* Cs2TeS2 [Cmc21]: r²SCAN r2SCAN high-frequency relative permittivity 4.72